| compound | system | method | Bader charge of Y (mean over 3 atoms 3.8 Å from the defect's centre) [e] | Bader charge of Y (mean over 2 atoms 3.9 Å from the defect's centre) [e] |
|---|---|---|---|---|
| bixbyite yttria | Al substituting for Y (Al_Y), charge 0, on the Y site with 6 O at 2.25 to 2.33 Å | r2SCAN | 2.21 | 2.20 |